When F segregant at the N-terminated Rh(111)/TiN(111) coincidence interface (solute in place of Rh, 0.9 Å away from the interface plane, areal density one solute per 1.00 nm², 16:13 cell matching, rotation angle 13.9°, TiN in-plane strains of -0.4% and -0.4%) is calculated with r2SCAN (remark: not checked against measurements; an idealized interface, with no sites tried inside the TiN; a lower, rearranged form isn't counted), the segregation energy ΔE_seg from a bulk Rh substitutional site (negative if bound) is -1.64 eV.